Calculated properties

NaGeH [#11] by r²SCAN → average Ge-site bond length (first coordination sphere) 1.612 Å